At the HISS level, a silver-on-aluminum substitution (Ag_Al) in wurtzite AlN (space group #186) (net spin 3 μB at charge +1 and 2 μB at charge 0) (remark: such values missed their lab check) shows an emission width at 0 K (electron capture at charge +1) of 0.47 eV and an emission width at 0 K (hole capture at charge 0) of 0.46 eV.
At the HISS level, an oxygen interstitial defect paired with a substitutional sulfur dopant (O_i–S_Si) in c-Si (net spin 0 μB at charge +2 and 1 μB at charge +1) (remark: such values missed their lab check) shows an emission width at 0 K (electron capture at charge +2) of 0.05 eV and an emission width at 0 K (hole capture at charge +1) of 0.13 eV.